gaseous Mn(NH2)(CO)3, name: amidotricarbonylmanganese / B2GP-PLYP-D3(BJ)//ωB97X-D3(BJ) / singlet–triplet electronic energy gap (E_T − E_S) 1.36 eV